First-principles data

LuGaO3 [R32] | GGA-PBEsol | enthalpy of formation: -2.66 eV/atom